DFT results

| formula | symmetry | case | method | result |
|---|---|---|---|---|
| FeSb₃ (iron antimonide) | No. 204 | iron-site copper (CuFe), 1/8 substitution | DFT (PBEsol) | lattice constant a 9.053 angstrom; mean dopant-site bond length (CN = 6) 2.609 angstrom; volume change per atom 0.356 % |
| B1 AgCl | - | silver-site mercury (HgAg), 12.5% Hg substitution | DFT (PBE) | lattice constant a 5.663 angstrom; mean dopant-site bond length (CN = 6) 2.965 angstrom; volume change per atom 3.102 % |
| 211 MAX phase Ti₂AlC | - | aluminum-site zinc (ZnAl), 25% Zn substitution | DFT (PBEsol) | lattice constant a 3.035 angstrom; length of lattice vector c 13.62 angstrom; mean dopant-site bond length (CN = 12) 2.938 angstrom; volume change per atom -0.423 % |
| Y2Sc2Al3N7 | R-3m | O substituting for N (next to 6 Al), 4.76% O | DFT (PBE) | lattice constant a 3.159 angstrom; length of lattice vector c 54.10 angstrom; mean dopant-site bond length (CN = 6) 2.291 angstrom; volume change per atom 0.221 % |